Simulation summary

When thermal ALD of Ir on Ir(111) from Ir(CH2CHCH2)(CO)3, then N2H4 (doses: 10 Pa for 2 s then 100 Pa for 10 s, with 5 s purges) is calculated with a mean-field microkinetic model on rev-vdW-DF2 (worse than guessing on published processes) (remark: this model missed its lab check; the model has no sink for the precursor's carbon, so any that stays limits growth; by-products leave only because the model's crowding weakens their binding; self-limited growth, with solid C favoured; growth that counts as self-limited may still rise with the dose), the net Ir growth per cycle (200 °C) is 3.8 atoms/nm².